First-principles data

According to harmonic transition-state theory on optB88-vdW//rev-vdW-DF2, the loss of one Si atom from adsorbed SiSiSi to the Mo(110) surface, leaving Si<sub>2</sub>* and Si* (remark: the same calculation in rev-vdW-DF2 missed its lab check on barriers; no saddle, as the path falls straight to the products) has a log₁₀ of the forward rate constant k<sub>f</sub> (s⁻¹) at 200 °C of 7.6, a log₁₀ of the forward rate constant k<sub>f</sub> (s⁻¹) at 300 °C of 8.5, a log₁₀ of the forward rate constant k<sub>f</sub> (s⁻¹) at 400 °C of 9.1 and a log10 of the reverse rate coefficient in s⁻¹ per surface site at 300 °C, for unit coverages of the reacting species of 6.6. At the harmonic transition-state theory on optB88-vdW//rev-vdW-DF2 level, the loss of one H atom from adsorbed HCN to the Rh(111) surface, leaving CN* and H* (remark: the same calculation in rev-vdW-DF2 missed its lab check on barriers) shows a log₁₀ of the forward rate constant k<sub>f</sub> (s⁻¹) at 200 °C of 5.6, a log₁₀ of the forward rate constant k<sub>f</sub> (s⁻¹) at 300 °C of 7.1, a log₁₀ of the forward rate constant k<sub>f</sub> (s⁻¹) at 400 °C of 8.2, a log10 of the reverse rate coefficient in s⁻¹ per surface site at 300 °C, for unit coverages of the reacting species of 5.9 and a log10 of the reaction probability per incident gas molecule at 300 °C of 0.0. At the harmonic transition-state theory on optB88-vdW//rev-vdW-DF2 level, the dissociation of adsorbed OH into adsorbed H and O on the Ni-terminated δ-Ni<sub>2</sub>Si(100) surface (lattice parameters b < a < c) (remark: the same calculation in rev-vdW-DF2 missed its lab check on barriers) shows a log₁₀ of the forward rate constant k<sub>f</sub> (s⁻¹) at 200 °C of 1.7, a log₁₀ of the forward rate constant k<sub>f</sub> (s⁻¹) at 300 °C of 3.7, a log₁₀ of the forward rate constant k<sub>f</sub> (s⁻¹) at 400 °C of 5.1 and a log10 of the reverse rate coefficient in s⁻¹ per surface site at 300 °C, for unit coverages of the reacting species of 3.8. At the harmonic transition-state theory on RPBE//rev-vdW-DF2 level, the reaction Ru(tmm)(CO)* → Ru(tmm)* + CO* on Ru(10-15) (tmm: trimethylenemethane) shows a log₁₀ of the forward rate constant k<sub>f</sub> (s⁻¹) at 200 °C of 10.7, a log₁₀ of the forward rate constant k<sub>f</sub> (s⁻¹) at 300 °C of 11.1, a log₁₀ of the forward rate constant k<sub>f</sub> (s⁻¹) at 400 °C of 11.4 and a log10 of the reverse rate coefficient in s⁻¹ per surface site at 300 °C, for unit coverages of the reacting species of 12.9. At the harmonic transition-state theory on r2SCAN+rVV10//rev-vdW-DF2 level, MoO<sub>2</sub>(NH)Br*-to-MoO<sub>2</sub>(HBr)N* conversion on Mo/N-terminated beta-Mo<sub>2</sub>N(001) (remark: the same calculation in rev-vdW-DF2 missed its lab check on barriers; the program warned about an electronic state; a reactant or product has no intact minimum) shows a log₁₀ of the forward rate constant k<sub>f</sub> (s⁻¹) at 200 °C of -12.5, a log₁₀ of the forward rate constant k<sub>f</sub> (s⁻¹) at 300 °C of -7.9 and a log₁₀ of the forward rate constant k<sub>f</sub> (s⁻¹) at 400 °C of -4.7. At the harmonic transition-state theory on optB88-vdW//rev-vdW-DF2 level, the loss of one H atom from adsorbed AlHF<sub>2</sub> to the Ir(111) surface, leaving AlF<sub>2</sub>* and H* (remark: the same calculation in rev-vdW-DF2 missed its lab check on barriers; a bond is so stretched that an adsorbate may be little more than its pieces; no saddle was found on the path) shows a log₁₀ of the forward rate constant k<sub>f</sub> (s⁻¹) at 200 °C of 11.6, a log₁₀ of the forward rate constant k<sub>f</sub> (s⁻¹) at 300 °C of 12.0 and a log₁₀ of the forward rate constant k<sub>f</sub> (s⁻¹) at 400 °C of 12.3. At the harmonic transition-state theory on optB88-vdW//rev-vdW-DF2 level, surface decomposition of SiH<sub>3</sub>F* to SiH<sub>2</sub>F* + H* on the Si termination of Mo<sub>3</sub>Si(110) (remark: the same calculation in rev-vdW-DF2 missed its lab check on barriers; no saddle was found on the path) shows a log₁₀ of the forward rate constant k<sub>f</sub> (s⁻¹) at 200 °C of 9.6, a log₁₀ of the forward rate constant k<sub>f</sub> (s⁻¹) at 300 °C of 10.3, a log₁₀ of the forward rate constant k<sub>f</sub> (s⁻¹) at 400 °C of 10.8 and a log10 of the reaction probability per incident gas molecule at 300 °C of 0.0. According to harmonic transition-state theory on optB88-vdW//rev-vdW-DF2, the reaction TiBr<sub>4</sub>* + AlI<sub>2</sub>* → AlBrI<sub>2</sub>* + TiBr<sub>3</sub>* on the Al-terminated Al<sub>3</sub>Ti(110) surface (remark: the same calculation in rev-vdW-DF2 missed its lab check on barriers; the program warned about an electronic state; further bonds break past the saddle) has a log10 of the site-normalized forward rate constant in s⁻¹ at unit coverages, 200 °C of 9.8, a log10 of the site-normalized forward rate constant in s⁻¹ at unit coverages, 300 °C of 10.3, a log10 of the site-normalized forward rate constant in s⁻¹ at unit coverages, 400 °C of 10.7 and a log10 of the reverse rate coefficient in s⁻¹ per surface site at 300 °C, for unit coverages of the reacting species of 10.8. At the harmonic transition-state theory on RPBE//rev-vdW-DF2 level, the reaction C2H6* → 2 CH3* on Si-terminated hexagonal MoSi2(10-11) (remark: only an estimate, as no saddle converged; the reactant is unbound in this method, so this means little) shows a log₁₀ of the forward rate constant k<sub>f</sub> (s⁻¹) at 200 °C of -12.8, a log₁₀ of the forward rate constant k<sub>f</sub> (s⁻¹) at 300 °C of -8.4 and a log₁₀ of the forward rate constant k<sub>f</sub> (s⁻¹) at 400 °C of -5.2. According to harmonic transition-state theory on rev-vdW-DF2, the reaction Al(N(CH3)2)2(Cp)* → Al(N(CH3)2)2* + (Cp)* on Al-terminated γ-TiAl(110) (remark: this method missed its lab check on barriers) has a log₁₀ of the forward rate constant k<sub>f</sub> (s⁻¹) at 200 °C of 10.0, a log₁₀ of the forward rate constant k<sub>f</sub> (s⁻¹) at 300 °C of 10.5, a log₁₀ of the forward rate constant k<sub>f</sub> (s⁻¹) at 400 °C of 10.9, a log10 of the reverse rate coefficient in s⁻¹ per surface site at 300 °C, for unit coverages of the reacting species of 6.5 and a log10 of the reaction probability per incident gas molecule at 300 °C of 0.0. At the harmonic transition-state theory on rev-vdW-DF2 level, the reaction SiH2Cl* → SiHCl* + H* on Si-terminated C49-TiSi2(021) (axes a < c < b) (remark: this method missed its lab check on barriers; the barrier may be too low, as DFT didn't follow the whole path) shows a log₁₀ of the forward rate constant k<sub>f</sub> (s⁻¹) at 200 °C of 8.1, a log₁₀ of the forward rate constant k<sub>f</sub> (s⁻¹) at 300 °C of 9.0, a log₁₀ of the forward rate constant k<sub>f</sub> (s⁻¹) at 400 °C of 9.6 and a log10 of the reverse rate coefficient in s⁻¹ per surface site at 300 °C, for unit coverages of the reacting species of 7.3. According to harmonic transition-state theory on RPBE//rev-vdW-DF2, the reaction Pt(CH3)2* → Pt(CH3)* + CH3* on Pt(111) (remark: no saddle, as the path falls straight to the products) has a log₁₀ of the forward rate constant k<sub>f</sub> (s⁻¹) at 200 °C of 6.4, a log₁₀ of the forward rate constant k<sub>f</sub> (s⁻¹) at 300 °C of 7.4, a log₁₀ of the forward rate constant k<sub>f</sub> (s⁻¹) at 400 °C of 8.1 and a log10 of the reverse rate coefficient in s⁻¹ per surface site at 300 °C, for unit coverages of the reacting species of 7.9. According to harmonic transition-state theory on optB88-vdW//rev-vdW-DF2, the reaction W((CH3)3CN)2(N(CH3)2)2* → W((CH3)3CN)2(N(CH3)2)* + N(CH3)2* on Si-terminated tetragonal WSi2(112) (remark: the same calculation in rev-vdW-DF2 missed its lab check on barriers) has a log₁₀ of the forward rate constant k<sub>f</sub> (s⁻¹) at 200 °C of 7.5, a log₁₀ of the forward rate constant k<sub>f</sub> (s⁻¹) at 300 °C of 8.5, a log₁₀ of the forward rate constant k<sub>f</sub> (s⁻¹) at 400 °C of 9.3, a log10 of the reverse rate coefficient in s⁻¹ per surface site at 300 °C, for unit coverages of the reacting species of -5.4 and a log10 of the reaction probability per incident gas molecule at 300 °C of 0.0. According to harmonic transition-state theory on RPBE//rev-vdW-DF2, the reaction SiF* → F* + Si* on Si-terminated MnP-type RhSi(011) (axes b < a < c) has a log₁₀ of the forward rate constant k<sub>f</sub> (s⁻¹) at 200 °C of 3.8, a log₁₀ of the forward rate constant k<sub>f</sub> (s⁻¹) at 300 °C of 5.3, a log₁₀ of the forward rate constant k<sub>f</sub> (s⁻¹) at 400 °C of 6.4 and a log10 of the reverse rate coefficient in s⁻¹ per surface site at 300 °C, for unit coverages of the reacting species of 2.9. At the harmonic transition-state theory on RPBE//rev-vdW-DF2 level, the reaction CCH2OH* → CH2C* + OH* on Co(0001) shows a log₁₀ of the forward rate constant k<sub>f</sub> (s⁻¹) at 200 °C of 3.3, a log₁₀ of the forward rate constant k<sub>f</sub> (s⁻¹) at 300 °C of 4.9, a log₁₀ of the forward rate constant k<sub>f</sub> (s⁻¹) at 400 °C of 6.0 and a log10 of the reverse rate coefficient in s⁻¹ per surface site at 300 °C, for unit coverages of the reacting species of 0.9. At the harmonic transition-state theory on optB88-vdW//rev-vdW-DF2 level, Al(N(CH<sub>3</sub>)<sub>2</sub>)(acac)* → Al(acac)* + N(CH<sub>3</sub>)<sub>2</sub>* on the Al/Ni-terminated NiAl(110) surface (acac: acetylacetonate) (remark: the same calculation in rev-vdW-DF2 missed its lab check on barriers) shows a log₁₀ of the forward rate constant k<sub>f</sub> (s⁻¹) at 200 °C of 0.7, a log₁₀ of the forward rate constant k<sub>f</sub> (s⁻¹) at 300 °C of 2.9, a log₁₀ of the forward rate constant k<sub>f</sub> (s⁻¹) at 400 °C of 4.5 and a log10 of the reverse rate coefficient in s⁻¹ per surface site at 300 °C, for unit coverages of the reacting species of 11.4. At the harmonic transition-state theory on RPBE//rev-vdW-DF2 level, the decomposition of adsorbed Al(acac)(N(CH<sub>3</sub>)<sub>2</sub>)2 to adsorbed Al(N(CH<sub>3</sub>)<sub>2</sub>)2 and adsorbed acetylacetonate on the Al/Ir-terminated (110) surface of IrAl (acac: acetylacetonate) (remark: the saddle has no imaginary mode on a rigid slab; the barrier may be too low, as DFT didn't follow the whole path; the reactant is unbound in this method, so this means little) shows a log₁₀ of the forward rate constant k<sub>f</sub> (s⁻¹) at 200 °C of 11.5, a log₁₀ of the forward rate constant k<sub>f</sub> (s⁻¹) at 300 °C of 12.2 and a log₁₀ of the forward rate constant k<sub>f</sub> (s⁻¹) at 400 °C of 12.7. According to harmonic transition-state theory on RPBE//rev-vdW-DF2, CC(O)C(O)O(a) → CCO(a) + CO<sub>2</sub>(a) on the copper (111) surface has a log₁₀ of the forward rate constant k<sub>f</sub> (s⁻¹) at 200 °C of 13.0, a log₁₀ of the forward rate constant k<sub>f</sub> (s⁻¹) at 300 °C of 13.1, a log₁₀ of the forward rate constant k<sub>f</sub> (s⁻¹) at 400 °C of 13.1 and a log10 of the reverse rate coefficient in s⁻¹ per surface site at 300 °C, for unit coverages of the reacting species of -9.2. According to harmonic transition-state theory on r2SCAN+rVV10//rev-vdW-DF2, the splitting of surface-bound SiCl<sub>2</sub>N(C(CH<sub>3</sub>)(NCH(CH<sub>3</sub>)<sub>2</sub>))(CH(CH<sub>3</sub>)<sub>2</sub>) into surface-bound SiCl<sub>2</sub> and N,N'-diisopropylacetamidinate fragments on the Si-terminated (111) face of CoSi<sub>2</sub> (iPr-amd: N,N'-diisopropylacetamidinate) (remark: the same calculation in rev-vdW-DF2 missed its lab check on barriers) has a log₁₀ of the forward rate constant k<sub>f</sub> (s⁻¹) at 200 °C of 2.8, a log₁₀ of the forward rate constant k<sub>f</sub> (s⁻¹) at 300 °C of 4.5, a log₁₀ of the forward rate constant k<sub>f</sub> (s⁻¹) at 400 °C of 5.7 and a log10 of the reverse rate coefficient in s⁻¹ per surface site at 300 °C, for unit coverages of the reacting species of 2.2.